First-principles data

compound, symmetry, case, functional, remark, result
Co1 Rh2 Ta1, Ama2, on the lattice of WRh2Co, HSE06 hybrid DFT, -, "near-Fermi-level density of states (DOS, window half-width ≈ 0.2 eV) 0.486 states/eV per atom"
As1 Ba1 Mn1, P4/nmm, at 4.5 GPa, HSE06 hybrid DFT, doubtful: it relaxed to a cell whose proportions differ from the given one's by over 8%, magnetization M 1.34 μ_B/atom